Computed values

Hf2Ge [I4/mcm]
functional: r2SCAN+D3(BJ)+SOC
density of states within about 0.2 eV of the Fermi level: 0.365 states/eV per atom

Ga₅NAs₃Sb [#160]
functional: DFT-PBEsol
formation energy: -0.10 eV per atom

Cd₂Pb₃SnS₆ [#156]
functional: r2SCANh
volume: 24.0 Å³ per atom

Hf₂PtS₆ [#148], same cell size and shape as Hf₂PtSe₆
functional: r2SCAN+D3(BJ)
computed band gap: 1.67 eV

Ga₅Al₃TeSe₇ [#156], pressurized to 1.5 GPa
functional: r2SCAN+D3(BJ)
hole mass (harmonic mean over directions): 0.279 m_e

Ag2Co2PtAl5 [C2/m]
functional: PET-OMat-S (machine-learned potential)
volume: 14.2 Å³ per atom

GeH₄ (germane) [#15], pressurized to 2 GPa
functional: rev-vdW-DF2
electron effective mass: 0.50 electron masses

YScO3 [Pnma], -3% uniaxial strain along [001]
functional: TASK
median energy of the optical transitions: 10.03 eV